According to r2SCAN with HSE06 band edges, interstitial Ag (Ag_i) in ordered Mg0.5Zn0.5O in #26 (atomically ordered alloy, growth limit most favourable to defect formation, silver chemical potential of 0 eV measured from the element) (remark: a lower state may be missing; an unsure finite-size correction; not checked against measurements) has a formation energy in the +2 charge state with the Fermi level at the valence band maximum of 0.66 eV.

At the r2SCAN with HSE06 band edges level, a Pt dopant on an Al site (Pt_Al) in ordered Ga0.875Al0.125As in #216 (ordered alloy, at the chemical-potential limit that minimizes the defect formation energy, μ_Pt = -1.24 eV and μ_Al = -0.98 eV referenced to the elements) (remark: not checked against measurements) shows a formation energy in the 0 charge state with the Fermi level at the valence band maximum of 2.54 eV, a formation energy in the -1 charge state with the Fermi level at the valence band maximum of 3.33 eV, a formation energy in the -2 charge state with the Fermi level at the valence band maximum of 4.63 eV and a formation energy (E_F = E_g/2) of 2.54 eV.

According to r2SCAN with HSE06 band edges, a Ta dopant on a Ga site (Ta_Ga) in ordered Ga0.25Al0.75P in #215 (ordered alloy, at the chemical-potential limit that minimizes the defect formation energy, μ_Ta = -1 eV and μ_Ga = 0 eV referenced to the elements) (remark: not checked against measurements) has a formation energy in the +2 charge state with the Fermi level at the valence band maximum of 1.24 eV, a formation energy in the +1 charge state with the Fermi level at the valence band maximum of 1.93 eV, a formation energy in the 0 charge state with the Fermi level at the valence band maximum of 3.21 eV, a formation energy in the -1 charge state with the Fermi level at the valence band maximum of 5.68 eV, a formation energy in the -2 charge state with the Fermi level at the valence band maximum of 8.60 eV and a formation energy (E_F = E_g/2) of 3.09 eV.

According to r2SCAN with HSE06 band edges, a P dopant on an O site (P_O) in OZn (under the most favourable growth conditions for the dopant, Δμ_P = -0.73 eV and Δμ_O = -3.28 eV relative to the elemental phases) (remark: an unsure finite-size correction; not checked against measurements) has a formation energy in the +7 charge state with the Fermi level at the valence band maximum of -3.54 eV, a formation energy in the +6 charge state with the Fermi level at the valence band maximum of -3.78 eV, a formation energy in the +5 charge state with the Fermi level at the valence band maximum of -4.25 eV, a formation energy in the +3 charge state with the Fermi level at the valence band maximum of -1.87 eV and a formation energy (E_F = E_g/2) of 1.95 eV.

According to r2SCAN with HSE06 band edges, interstitial Au in rutile GeO2 in P42/mnm (in the growth that favours it most, with chemical potentials relative to the elements of 0 eV for Au) (remark: a lower state may be missing; an unsure finite-size correction; not checked against measurements) has a formation energy in the +5 charge state with the Fermi level at the valence band maximum of 2.19 eV, a formation energy in the +4 charge state with the Fermi level at the valence band maximum of 2.33 eV and a formation energy in the +3 charge state with the Fermi level at the valence band maximum of 3.06 eV.

At the HSE06 hybrid DFT level, a Fe dopant on a Pb site (Fe_Pb) in O3PbZr in #55 (Wyckoff site 4g, coordinated by 4 O atoms, average bond length 2.50 Å, chemical potentials set to those of the pure elements) (remark: a hybrid suits this metal reservoir poorly; not checked against measurements) shows a formation energy in the -1 charge state with the Fermi level at the valence band maximum of 3.21 eV and a formation energy in the -3 charge state with the Fermi level at the valence band maximum of 10.49 eV.

According to HSE06 hybrid DFT, a Pd dopant on a Ba site (Pd_Ba) in tetragonal perovskite BaO3Ti (using elemental reference phases for the atomic chemical potentials) (remark: the perfect host is probably unstable at 0 K; a hybrid suits this metal reservoir poorly; not checked against measurements) has a formation energy in the -2 charge state with the Fermi level at the valence band maximum of 12.51 eV.

According to r2SCAN+rVV10 with HSE06 band edges, Te on Se's site in γ-InSe in R3m (on the 3a site with 3 In neighbours at a mean 2.65 Å, in the growth that favours it most, with chemical potentials relative to the elements of -0.88 eV for Te and -1.31 eV for Se) (remark: not checked against measurements) has a formation energy in the 0 charge state with the Fermi level at the valence band maximum of 0.09 eV and a formation energy (E_F = E_g/2) of 0.09 eV.